At the r²SCAN level, orthorhombic Ba₂Bi₂Zn (Ibam, orthorhombic) (uniaxial strain ε = +1.2% along [010]) shows an E_strained − E_unstrained of 0.880 meV/atom and an applied uniaxial stress (σ > 0 for tension) of 0.687 GPa.
At the CHGNet 0.3.0 (machine-learned potential) level, hexagonal Ge₃Mn₅ ((0001) in-plane biaxial strain of +2.4%, no out-of-plane cell relaxation) shows an E_strained − E_unstrained of 13.48 meV/atom and an average in-plane stress (tensile positive) of 5.700 GPa.
At the PET-OMat-S (machine-learned potential) level, Mg3BN3 (P4/mmm) (+1% uniaxial strain along [001]) shows an E_strained − E_unstrained of 0.680 meV/atom and an applied uniaxial stress (σ > 0 for tension) of 2.007 GPa.
At the GGA-PBEsol level, trigonal Ca₃Ga₃O₁₄SbSi₂ (P321, trigonal) (ε_biax = +3% in the (0001) plane) shows an E_strained − E_unstrained of 10.71 meV/atom and an average in-plane stress (tensile positive) of 4.681 GPa.
According to r²SCAN, monoclinic Ge₃PbSSe₃ (Cm, monoclinic) (uniaxial strain ε = -0.75% along [010]) has an E_strained − E_unstrained of 0.214 meV/atom and an applied uniaxial stress (σ > 0 for tension) of -0.367 GPa.
At the GGA-PBEsol level, stannite-type Cu₂HgSiTe₄ (uniaxial strain ε = +1% along [100]) shows an E_strained − E_unstrained of 0.341 meV/atom and an applied uniaxial stress (σ > 0 for tension) of 0.415 GPa.
According to Stillinger-Weber (force field), orthorhombic CdHg₄SSe₃Te (C222₁, orthorhombic) (ε_biax = -2% in the (010) plane) has an E_strained − E_unstrained of 4.451 meV/atom and an average in-plane stress (tensile positive) of -1.264 GPa.
According to PET-OMAD-S (machine-learned potential), tetragonal Mo₄TaW₅ (P4/mmm, tetragonal) (ε_biax = -1.5% in the (001) plane) has an E_strained − E_unstrained of 10.03 meV/atom and an average in-plane stress (tensile positive) of -6.969 GPa.
According to PET-OMat-S (machine-learned potential), orthorhombic Mn₃Sn₂ (Pnma, orthorhombic) (under +5.4% shear between [100] and [010]) has an E_strained − E_unstrained of 9.155 meV/atom and a shear stress component of 3.045 GPa.
According to GGA-PBEsol, orthorhombic AlCd₃In₂ (Cmmm, orthorhombic) (ε_biax = -2.4% in the (001) plane) (remark: doubtful) has an E_strained − E_unstrained of 9.124 meV/atom.
According to PET-OMat-S (machine-learned potential), CaSiP2O8 (C2/c) (-2.4% uniaxial strain along [001]) has an E_strained − E_unstrained of 2.818 meV/atom and an applied uniaxial stress (σ > 0 for tension) of -3.308 GPa.
At the MACE-MPA-0 (machine-learned potential) level, orthorhombic MnPd₅ (Amm2, orthorhombic) (uniaxial strain ε = +0.75% along [100]) shows an E_strained − E_unstrained of 0.531 meV/atom and an applied uniaxial stress (σ > 0 for tension) of 1.461 GPa.
According to MACE-MPA-0 (machine-learned potential), triclinic Ag₂GeS₂Se₂Sr (P1, triclinic) ((010) in-plane biaxial strain of -3%, no out-of-plane cell relaxation) has an E_strained − E_unstrained of 14.58 meV/atom and an average in-plane stress (tensile positive) of -3.412 GPa.
According to SevenNet-0 (machine-learned potential), monoclinic Co₃Ni₄Pd (C2/m, monoclinic) (ε_biax = -1% in the (100) plane) has an E_strained − E_unstrained of 1.391 meV/atom and an average in-plane stress (tensile positive) of -1.975 GPa.
At the GGA-PBEsol level, monoclinic F₃In₂ (C2/m, monoclinic) (ε_biax = +0.75% in the (001) plane) shows an E_strained − E_unstrained of 0.137 meV/atom and an average in-plane stress (tensile positive) of 0.438 GPa.
At the GGA-PBEsol level, 51R-silicon carbide (R3m, rhombohedral) (uniaxial strain ε = +1.2% along [0001]) shows an E_strained − E_unstrained of 2.421 meV/atom and an applied uniaxial stress (σ > 0 for tension) of 6.284 GPa.